DFT results

## Ba2Sn (Pnma, orthorhombic), (010) surface, 8.3 Å thin film
PBE+D3(BJ) results
WF: 2.7 eV